Computed values

## a-InGaZnO4 (cooling rate 3 K/ps), In atom (bonded to 5 O at 2.07 to 2.26 Å), defect-free quenched configuration #8
r²SCAN with semicore states results
remark: such values missed their lab check, which had only other elements; a learned potential made the glass; the sign means little, as η is near 1
QCC C_Q for In-115: -172 MHz